r2SCAN predicts that NbPd2CoSi4 in Pm (on the lattice of ZrPd2CoSi4) has an average nearest-neighbour interatomic distance of 2.385 angstrom and a ⟨d⟩ from the Nb site to its 14 NNs of 2.966 angstrom. HSE06 gives dolomite CaMgC2O6 in No. 148 a conduction-band effective mass of 1.64 m0. HSE06+D3(BJ) predicts that C3H12BN in No. 160 has a calculated direct band gap of 8.112 eV. PBEsol+DMFT gives TaCo2 in No. 227 (+1.5% biaxial (001) strain at constant perpendicular cell length) a maximum dynamically screened moment of a d shell in the paramagnetic state of 0.260 Bohr magnetons, an instantaneous d-shell moment (maximum over sites) of 1.491 Bohr magnetons and a quasi-particle mass in units of the bare band mass of 1.393. HSE06+D3(BJ) gives UO2Br in No. 63 (+1.6% strain applied along the [100] axis) a largest atomic spin magnetic moment of 0.856 Bohr magnetons, a strain-induced change in total energy of 6.314 meV/atom and a uniaxial stress (+ tensile, − compressive) of 6.197 GPa. PBEsol+D3(BJ)+SOC predicts that C3H12InN in No. 160 (under 3 GPa pressure) has a calculated direct band gap of 4.778 eV. GFN1-xTB (tight binding) predicts that CSi5 in No. 21 (+4.5% equibiaxial strain in (010)) has a strain-induced change in total energy of 34.59 meV/atom and a mean in-plane normal stress in the tension-positive convention of 6.618 GPa. PBEsol predicts that Y6Sc2O in No. 225 has a polycrystalline Poisson's ratio ν (Hill average) of 0.329.